HSE06 gives the (11-20) surface of CaYPd4Al2 [P-6m2] (10.8 Å film) (remark: doubtful: it includes the strain energy of another functional's geometry) a specific surface energy of 1.23 J m-2.
r2SCAN+rVV10 predicts that the (110) surface of Co4PtNi4 [I4/mmm] (21.2 Å film) (remark: doubtful: it includes the strain energy of another functional's geometry) has a specific surface energy of 3.07 J m-2.